Calculations on Cd2Sn2Bi3Sb (C2) with PET-MAD-S 1.6 (machine-learned potential) yield an incompressibility of 38 GPa.
Calculations on monoclinic Sn3Ge4S3Te4 (No. 8) with PET-OMAD-S (machine-learned potential) yield an incompressibility of 38 GPa.